First-principles data

Compound & Symmetry & Case & Theory & Remark & Result \\
\hline
Cu/Au(111) (single adatom, 1.5% biaxial compression) & - & - & RPBE & the same calculation in r2SCAN+rVV10 missed its lab check on metal adatoms & ΔE$_{ads}$ from the free atom (negative = exothermic) -2.110 eV \\
a single Rh adatom on monolayer MoSe2 & - & - & rev-vdW-DF2 & the same calculation in r2SCAN+rVV10 missed its lab check on metal adatoms & ΔE$_{ads}$ from the free atom (negative = exothermic) -3.002 eV \\
monolayer of MoS2 & - & one impact of a neutral 25 eV N atom, incident along the normal, on a line that passes 1.44 Å from S at the top and 1.89 Å from S at the top, slab at 0 K & RPBE molecular dynamics & not checked against measurements; one trajectory, not a mean & number of broken bonds remaining in the slab 0.00 \\
a-In-Zn-O (cation ratio In:Zn = 2:1) & - & Zn atom (bonded to 4 O; 3.63 Å from the defect) at interstitial H (charge -1; as H on metal; nearest metals In at 1.8 Å, In at 1.9 Å, Zn at 2.9 Å, In at 3.0 Å and In at 3.2 Å) & r2SCAN meta-GGA & such values missed their lab check; a learned potential made the glass; usually not the lowest form at this charge & ⁶⁷Zn quadrupole coupling C_Q (eQV_zz/h) 19.6 MHz; η (EFG) 0.46 \\
pristine Co(0001) & - & ordered monolayer of the thiol C18H38S (R-SH → RS* + ½ H2, R = octadecyl) & optB88-vdW on rev-vdW-DF2 geometries & this kind of calculation missed its lab check & surface density that minimises the energy per adsorbed molecule (3.81, 4.76 and 5.44 compared) 5.44 molecules/nm² \\
*CH$_{3}$CH(CH$_{3}$)OH → *CH$_{3}$C(CH$_{3}$)OH + *H on PF$_{3}$*-precovered Ir(111), 2.9 PF$_{3}$* nm⁻² & - & 1.03 nm² cell & rev-vdW-DF2 & - & breaking C-H bond distance at the TS 2.05 Å; magnitude of the TS imaginary frequency with the slab atoms held fixed 471 cm-1; transition-state net Bader charge of the adsorbate 0.40 e; change in forward activation energy on including zero-point energy -0.18 eV \\
wurtzite GaN & P63mc & Ni on Ga's site, charge -1, 2 unpaired electrons, no free-carrier scattering, 1e20 defects/cm³, averaged over directions & PBEsol (partly with r2SCAN force constants) + T-matrix and Boltzmann transport & the same calculation in r2SCAN missed its lab check on dopants that give free carriers; leaves out scattering by the defect's spin or reorientation; from a small supercell, whose images affect the defect strongly; sensitive to a small gap between the defect's levels & phonon thermal conductivity at 300 K with the defect's mass mismatch but unchanged force constants 213 W/m·K \\
protolytic elimination of HCl from TiCl$_{3}$I + HI to form TiCl$_{2}$I$_{2}$ in the gas phase & - & - & CCSD(T)//ωB97X-D3(BJ) & the same calculation in ωB97M-V missed its lab check on transition metals' reaction enthalpies & enthalpy of reaction at 298 K 3.2 kJ/mol \\
the reaction Ru(Me-amd)2(CO)2(g) → Ru(s) + 2 C2H4(g) + 4 HCN(g) + 2 CO(g) + 3 H2(g) & - & Me-amd: N,N'-dimethylacetamidinate & r2SCAN+rVV10//rev-vdW-DF2 & this method missed its lab check, putting depositions too far uphill & ΔG$_{rxn}$ (400 °C, each gas at 1 bar) -0.20 eV \\
clean Ge(100)-p(2×2) with buckled dimers & - & C atom (in CH3; bonded to 3 H, and to Ge of the surface) of the adsorbed product of the step AlMe3 → AlMe2* + Me*, coverage 0.78 per nm² & r2SCAN ΔSCF on r2SCAN+rVV10 geometries & its lab check passed, but had no case like this; the product may have lower forms & C 1s core-level binding energy (CLBE, from the surface's pre-adsorption vacuum level, aligned to one measured peak) 288.58 eV \\
cubic Y2O3 & Ia-3 & Ca on Y's site next to N on O's site, charge -1, spin 1/2, on the Y site with 6 O at a mean 2.28 Å, about C1 symmetry, nucleus: O with 4 Y at 2.26 to 2.31 Å, 3.0 Å from the atom with the most spin & r2SCAN on HSE06 geometries & in a test radical the isotropic part was over 25% off the all-electron value & ¹⁷O isotropic hyperfine coupling constant -12.5 MHz; ¹⁷O anisotropic HFCC A$_{aniso}$ (A∥ = A$_{iso}$ + 2A_aniso) -5.81 MHz \\
non-crystalline In–Ga–Zn oxide with [In]:[Ga]:[Zn] = 1:3:6 & - & O atom (bonded to 1 In and 3 Zn; 2.95 Å from the defect) at interstitial H (charge -1; as a hydroxyl; nearest metals Zn at 2.6 Å, Zn at 2.6 Å, Zn at 2.6 Å, Ga at 2.6 Å and Zn at 2.8 Å) & r2SCAN meta-GGA & such values missed their lab check; a learned potential made the glass; it may ionize in a larger cell; metals trap two of the electrons, and in HSE06 such forms are almost never as stable as charge +1; includes a lasting rearrangement of the glass & NQCC C_Q for ¹⁷O 2.26 MHz; η (EFG) 0.55 \\
chd adsorbed on Rh(111) precovered with 2.5 Me-amd per nm² & - & 1.57 nm² cell, Me-amd: N,N'-dimethylacetamidinate, chd: 1,3-cyclohexadiene & r2SCAN+rVV10//rev-vdW-DF2 & the same calculation in rev-vdW-DF2 missed its lab check on clean surfaces; the slab's lower magnetic state isn't used; the clean surface's cell may differ in width & adsorption energy penalty vs. the clean surface (positive = weaker binding) 0.56 eV \\
non-crystalline In–Ga–Zn oxide with [In]:[Ga]:[Zn] = 3:1:1 & - & O atom (bonded to 4 In; 3.61 Å from the defect) at an O vacancy (charge 0; the missing O was bonded to 2 In and 2 Zn; nearest metals In at 1.6 Å, In at 1.8 Å, Zn at 2.3 Å, Zn at 2.5 Å and Zn at 3.2 Å) & HSE06 on r2SCAN geometries & such values missed their lab check; a learned potential made the glass; includes a lasting rearrangement of the glass & NQCC C_Q for ¹⁷O -3.48 MHz \\
HfSiO$_{4}$ & I4$_{1}$/amd & pair made of a B substitutional on Si and a La substitutional on Hf, in its lowest form at each charge & HSE06 hybrid DFT & not checked against measurements & change in defect formation energy at -1.5% volumetric strain under hydrostatic deformation, charge state 0 262 meV; change in defect formation energy at +1.5% volumetric strain under hydrostatic deformation, charge state 0 -272 meV; change in defect formation energy at -2% biaxial strain in the (001) plane for charge state 0 296 meV; change in defect formation energy at +2% biaxial strain in the (001) plane for charge state 0 -403 meV; formation energy at -1% strain under [100] uniaxial stress relative to the unstrained crystal, charge state 0, energetically most favourable orientation 72 meV; formation energy at +1% strain under [100] uniaxial stress relative to the unstrained crystal, charge state 0, energetically most favourable orientation -85 meV \\
the aqueous cleavage of the Si-H bond of SiH2(NH2)-H (a cluster model of hydrogen-rich nitride or polysilazane) by F⁻ & - & 3 further explicit waters, etchant at 1 mol/L, associative path & ωB97M-V/SMD//B3LYP-D4 & this method missed its lab check & electronic energy of the entrance-channel complex relative to the separated-reactant asymptote -21.2 kJ/mol; electronic energy of transition state 1 (silicon–fluorine bond formation) referenced to the infinitely separated reactants -20.4 kJ/mol; first-intermediate (adduct) electronic energy relative to the free reactants -29.1 kJ/mol; TS2 electronic energy (H transfer, vs. free reactants) -10.1 kJ/mol; relative electronic energy of the second intermediate (adduct, separated reactants set to zero) -32.4 kJ/mol; E$_{el}$(TS3, Si–O forming) − E$_{el}$(separated reactants) -9.4 kJ/mol \\